DFT results

Formula	Case	Method	Remark	Result
dissociation of adsorbed CH3CH(CH3)OH into adsorbed CH3CH(CH3)O and H on O-precovered Mo(110) (10.7 O atoms per nm²)	A = 1.12 nm²	harmonic transition-state theory on RPBE//rev-vdW-DF2	the layer has a lower arrangement that the search missed; may be too fast, as any rise to the separated fragments isn't counted	log10 of the forward rate constant in s⁻¹ (200 °C) 6.3; log10 of the forward rate constant in s⁻¹ (300 °C) 7.5; log10 of the forward rate constant in s⁻¹ (400 °C) 8.3
reaction (MeCp)* → cyclo[C(CH2)CHCHCHCH]* + H* on Si-terminated HfSi(210) (axes b < c < a)	-	harmonic transition-state theory on optB88-vdW//rev-vdW-DF2	the same calculation in rev-vdW-DF2 missed its lab check on barriers	log10 of the forward rate constant in s⁻¹ (200 °C) 2.0; log10 of the forward rate constant in s⁻¹ (300 °C) 3.8; log10 of the forward rate constant in s⁻¹ (400 °C) 5.1; log10 of the backward rate constant in s⁻¹ (300 °C, per site at unit coverages) 6.7
CH3CH2OH(ad) → CH2CH2OH(ad) + H(ad) on Cp/Ir(111) (Cp precoverage 1.9 × 10¹⁴ cm⁻²)	A = 1.61 nm²	harmonic transition-state theory on r²SCAN+rVV10//rev-vdW-DF2	the same calculation in rev-vdW-DF2 missed its lab check on clean surfaces' barriers; the layer has a lower arrangement that the search missed	log10 of the forward rate constant in s⁻¹ (200 °C) 5.2; log10 of the forward rate constant in s⁻¹ (300 °C) 6.3; log10 of the forward rate constant in s⁻¹ (400 °C) 7.2; log10 of the backward rate constant in s⁻¹ (300 °C, per site at unit coverages) 4.4
the reaction Ti(CH3CH(CH2)CH3)CpCl2* + H* → TiCpCl2* + CH3CH(CH3)CH3* on Al-terminated Al3Ti(110)	-	harmonic transition-state theory on RPBE//rev-vdW-DF2	an adsorbate's ring lies on the surface, and has nearly left its metal	log10 of the forward rate constant in s⁻¹ (200 °C, per site at unit coverages) 8.2; log10 of the forward rate constant in s⁻¹ (300 °C, per site at unit coverages) 9.1; log10 of the forward rate constant in s⁻¹ (400 °C, per site at unit coverages) 9.7
reaction Pt(CH3)2(CO)2* → Pt(CH3)2(CO)* + CO* on Si-terminated PtSi(011) (axes b < a < c) precovered with 17.7 Pt per nm²	A = 1.58 nm²	harmonic transition-state theory on rev-vdW-DF2	this method missed its lab check on clean surfaces' barriers; an adsorbed state may be short-lived; it may split as it lands; may be too fast, as any rise to the separated fragments isn't counted	log10 of the forward rate constant in s⁻¹ (200 °C) 11.7; log10 of the forward rate constant in s⁻¹ (300 °C) 11.9; log10 of the forward rate constant in s⁻¹ (400 °C) 12.0
reaction Ti(cyclo[CCHCHCHCH])Cl3* → TiCl3* + cyclo[CCHCHCHCH]* on Si-terminated C49-TiSi2(021) (axes a < c < b)	-	harmonic transition-state theory on RPBE//rev-vdW-DF2	the saddle has no imaginary mode on a rigid slab; a much lower path may exist; DFT didn't follow the whole path	log10 of the forward rate constant in s⁻¹ (200 °C) -1.9; log10 of the forward rate constant in s⁻¹ (300 °C) 0.7; log10 of the forward rate constant in s⁻¹ (400 °C) 2.5
SiH2I2(ads) → SiHI2(ads) + H(ads) on Si-terminated CoSi2(111) at an EtCp precoverage of 3.4 nm⁻²	A = 1.49 nm²	harmonic transition-state theory on rev-vdW-DF2	this method missed its lab check on clean surfaces' barriers; the layer has a lower arrangement that the search missed; the barrier may be too low, as DFT didn't follow the whole path	log10 of the forward rate constant in s⁻¹ (200 °C) -4.2; log10 of the forward rate constant in s⁻¹ (300 °C) -1.2; log10 of the forward rate constant in s⁻¹ (400 °C) 0.9; log10 of the reaction probability per collision from the gas (300 °C, if the layer doesn't block it) -14.4
Al(CH3O)I* → AlI* + CH3O* step on Al-terminated D0₂₃ ZrAl3(110)	-	harmonic transition-state theory on RPBE//rev-vdW-DF2	-	log10 of the forward rate constant in s⁻¹ (200 °C) 4.1; log10 of the forward rate constant in s⁻¹ (300 °C) 5.6; log10 of the forward rate constant in s⁻¹ (400 °C) 6.5; log10 of the backward rate constant in s⁻¹ (300 °C, per site at unit coverages) 7.9
reaction SiH3N(CH3)2* → SiH2N(CH3)2* + H* on Si-terminated MnP-type RhSi(011) (axes b < a < c) precovered with 3.8 PF3 per nm²	A = 1.58 nm²	harmonic transition-state theory on optB88-vdW//rev-vdW-DF2	the same calculation in rev-vdW-DF2 missed its lab check on clean surfaces' barriers; the layer rearranges into a higher form than its reference, and a lower one may exist; an adsorbed state may be short-lived; it may split as it lands; may be too fast, as any rise to the separated fragments isn't counted	log10 of the forward rate constant in s⁻¹ (200 °C) 12.9; log10 of the forward rate constant in s⁻¹ (300 °C) 12.9; log10 of the forward rate constant in s⁻¹ (400 °C) 12.9
reaction Ni(dmap)2* → Ni(CH3N(CH3)CH2C(CH3)O)(dmap)* + H* on Al/Ni-terminated NiAl(110) precovered with 12.2 Al per nm²	1.64 nm² cell, dmap: 1-dimethylamino-2-propoxide	harmonic transition-state theory on r²SCAN+rVV10//rev-vdW-DF2	the same calculation in rev-vdW-DF2 missed its lab check on clean surfaces' barriers; only an estimate, as no saddle converged; may be too fast, as any rise to the separated fragments isn't counted; further bonds break past the saddle	log10 of the forward rate constant in s⁻¹ (200 °C) -1.1; log10 of the forward rate constant in s⁻¹ (300 °C) 1.6; log10 of the forward rate constant in s⁻¹ (400 °C) 3.5; log10 of the reaction probability per collision from the gas (300 °C) 0.0
I loss from SiH2I2* to give SiH2I* and I* on the Si-terminated (112) facet of tetragonal-phase WSi2 already carrying 12.9 O adatoms per nm²	A = 1.24 nm²	harmonic transition-state theory on rev-vdW-DF2	this method missed its lab check on clean surfaces' barriers; the surface itself rearranges; it may split as it lands; may include a further rebuilding of the surface; only an estimate, as no saddle converged	log10 of the forward rate constant in s⁻¹ (200 °C) -3.9; log10 of the forward rate constant in s⁻¹ (300 °C) -0.9; log10 of the forward rate constant in s⁻¹ (400 °C) 1.2
the reaction CN* → C* + N* on Al/Cu-terminated η2-CuAl(001) (axes b < c < a)	-	harmonic transition-state theory on rev-vdW-DF2	this method missed its lab check on barriers	log10 of the forward rate constant in s⁻¹ (200 °C) -16.4; log10 of the forward rate constant in s⁻¹ (300 °C) -11.4; log10 of the forward rate constant in s⁻¹ (400 °C) -7.9; log10 of the backward rate constant in s⁻¹ (300 °C, per site at unit coverages) -3.2